When Ta$_{2}$MoO$_{8}$ (space group Cmm2) (+6.75% shear deformation between [010] and [001]) is calculated with r²SCAN, the shortest distance from O to its first shell of neighbours is 1.715 Å and the longest distance from O to its first shell of neighbours is 2.225 Å.